Calculated properties

Calculations on Ga3AsSb2 (space group P3m1) (+3.6% uniaxial strain along [1-100]) with LDA yield an average DOS within approximately ±0.2 eV of the Fermi level of 0.032 states/eV per atom, an E<sub>strain</sub> of 9.198 meV atom⁻¹ and an applied uniaxial stress (σ > 0 for tension) of 3.190 GPa.
Calculations on Ni<sub>5</sub>Fe<sub>3</sub> (space group Pmm2, no. 25) with PBEsol yield an average DOS within approximately ±0.2 eV of the Fermi level of 1.001 states/eV per atom, a spin polarisation of the electronic states near the Fermi level of -65.88 % and a highest spin moment of any atom of 2.704 μB.